Task: estimate the r²SCAN result for MgCd2SSe2 (Cm).
Answer: lattice constant a 15.60 Å, lattice constant b 4.237 Å and lattice constant c 10.07 Å

Q: What does r²SCAN give for Y2Pd4InGe3 (C222)?
A: The lattice constant a is 5.828 Å, the lattice constant b is 5.869 Å and the lattice constant c is 11.05 Å.

Task: estimate the PBEsol result for Dy3PdIn5 (P-62m) (remark: doubtful).
Answer: lattice constant a 7.481 Å and lattice constant c 4.415 Å

Q: What does r²SCAN give for Sc at the Ca position (ScCa) in CaCuF5 (C2/c) (1 out of 4) (remark: not the ground state)?
A: The lattice constant a is 8.820 Å, the lattice constant b is 6.292 Å, the lattice constant c is 7.521 Å, the mean distance from the doped site to its 7 nearest neighbours is 2.108 Å and the change in volume per atom is -2.349 %.

Task: estimate the r²SCAN result for Zr at the Bi position (ZrBi) in Ca2BiTaO6 (R-3) (1 out of 4).
Answer: lattice constant a 5.842 Å, lattice constant c 13.89 Å, mean distance from the doped site to its 6 nearest neighbours 2.142 Å and change in volume per atom -2.734 %

Task: estimate the r²SCAN result for Ga at the Zn position (GaZn) (site 3 of 3) in MgCd2Zn3Te6 (Pm) (1 out of 12).
Answer: lattice constant a 7.782 Å, lattice constant b 4.475 Å, lattice constant c 10.98 Å, mean distance from the doped site to its 4 nearest neighbours 2.811 Å and change in volume per atom 0.862 %

Q: What does PBEsol give for Zr at the La position (ZrLa) (4-fold site) in La5Ru2Sn (Fmmm) (1 out of 20)?
A: The lattice constant a is 11.13 Å, the lattice constant b is 11.15 Å, the lattice constant c is 13.98 Å, the mean distance from the doped site to its 4 nearest neighbours is 2.855 Å and the change in volume per atom is -0.837 %.

Task: estimate the r²SCAN result for Ga at the Hg position (GaHg) (site 3 of 3) in Hg3ZnTe4 (R3m) (1 out of 12).
Answer: lattice constant a 4.559 Å, lattice constant c 44.85 Å, mean distance from the doped site to its 4 nearest neighbours 2.698 Å and change in volume per atom -0.280 %

Task: estimate the r²SCAN result for VGa3 (I4/mmm).
Answer: lattice constant a 3.698 Å, lattice constant c 8.411 Å, density 7.508 g/cm³, mean distance to the nearest neighbour 2.615 Å and shortest distance between two atoms 2.615 Å

Q: What does r²SCAN give for Mg at the Ti position (MgTi) in TiTa2Sb (P4_2/mmc) (1 out of 8)?
A: The lattice constant a is 5.293 Å, the lattice constant c is 5.212 Å, the mean distance from the doped site to its 2 nearest neighbours is 2.700 Å and the change in volume per atom is 0.566 %.

Task: estimate the r²SCAN result for YRh2PdGa4 (R-3m).
Answer: lattice constant a 4.219 Å and lattice constant c 25.75 Å

Task: estimate the PBEsol result for alpha″-Fe8N.
Answer: lattice constant a 5.573 Å, lattice constant c 6.152 Å, density 8.007 g/cm³, mean distance to the nearest neighbour 2.012 Å and mean distance from Fe to its nearest neighbour 2.037 Å
When it is measured, a = 5.718, c = 6.288 Å (α'') and the density is 7.41 g/cm³ (α'').